Simulation summary

HfO2(-111) (monoclinic, hydroxylated, terminal OH 2.3/nm², bridging OH 2.3/nm²), reaction O-H* + Hf(NEtMe)4 → O-Hf(NEtMe)3* + HNEtMe (Hf(NEtMe)4 = tetrakis(ethylmethylamido)hafnium), 1.31 nm² of surface per supercell | rev-vdW-DF2//r²SCAN+rVV10 (remark: not checked against measurements) | final-state energy with products adsorbed, relative to reactants at infinite separation: -2.47 eV | reaction energy from the separated reactants to the separated products: -2.12 eV | overall reaction energy, separated reactants to separated products (annealed surface): -2.38 eV | product desorption energy: 0.36 eV